r2SCAN+rVV10 gives RaAc2ZnS5 (space group I4/mcm) a cell volume per atom of 25.9 Å³ per atom.
r2SCAN+rVV10 predicts that C$_{11}$H$_{17}$ClO$_{3}$Pd (space group No. 2) has a cell volume per atom of 9.4 Å³ per atom.